Calculated properties

HSE predicts that AlCr$_3$Mn$_2$Se$_8$ (R$\bar{3}$m, No. 166) has a largest spin moment on one atom of 4.465 μB. SCAN+rVV10 gives Na2Cu2ZrS4 (C2/m) (remark: doubtful: it includes the strain energy of another functional's geometry) an energy of formation of -1.26 eV per atom. GGA-PBEsol predicts that the (001) surface of TlFeBr3 (Pnma) (15.1 Å film) has a density of states within about 0.2 eV of the Fermi level of 0.773 states/eV per atom, a spin polarisation near the Fermi level of -100 % and a largest spin moment on one atom of 3.475 μB. r²SCAN predicts that a (10-10) film of Sc2FeCo3 (about 8 Å thick (on the ordered crystal's own axes)) has a density of states within about 0.2 eV of the Fermi level of 0.764 states/eV per atom, a spin polarisation near the Fermi level of -35.76 % and a largest spin moment on one atom of 2.713 μB.